{"formula": "CdAs2", "sg": "I4122", "case": "-1.6% uniaxial strain along [001]", "xc": "hybrid DFT (HSE06)", "lowest optical phonon at the zone centre (negative if imaginary) [cm⁻¹]": 52.34}